DFT results

a ferroelectric o-phase (Pca21) Hf0.5Zr0.5O2 (001) layer between two grounded W (110) contacts (8 cation planes thick, ordered alloy, bcc W strained to fit the film, abrupt single-domain model, polarization counted from cubic fluorite, with Al in place of all the outermost cations and 1/2 O removed for each outermost cation at its top interface, polarized away from the top interface) was studied in HSE06 band edges on the r2SCAN+rVV10 line-up (remark: this method missed its lab check), where its electron barrier (interface that the polarization points away from) equals 2.84 eV, its electron barrier (interface that the polarization points toward) equals 2.42 eV, its hole barrier (interface that the polarization points away from) equals 2.95 eV and its hole barrier (interface that the polarization points toward) equals 3.38 eV.
Within r²SCAN, an O atom (bonded to 1 In and 2 Ga; 3.13 Å from the defect) at an O vacancy (charge 0; the missing O was bonded to 2 In and 1 Ga; nearest metals In at 1.0 Å, In at 2.2 Å, Ga at 2.9 Å, Ga at 3.4 Å and Zn at 3.7 Å) in amorphous InGaZnO4 (cooled at 270 K/ps) (remark: not checked against measurements; a learned potential made the glass; the structure isn't a minimum in HSE06; with the core hole its sign may differ) is found to have an initial-state O 1s binding-energy shift (relative to its element's mean in the defect-free film) of -0.20 eV and an initial-state O 1s binding-energy shift (relative to the same atom without the defect) of -0.33 eV.